First-principles data

LiMg [P4/mmm], on the lattice of LiBi | DFT-PBE (remark: doubtful) | mean Fermi velocity 9.320 10⁵ m/s
HfSi₄C₃Ge₂ [I4̄m2] | MACE-MPA-0 (machine-learned potential) (remark: without LO-TO splitting) | highest zone-center phonon 625 cm-1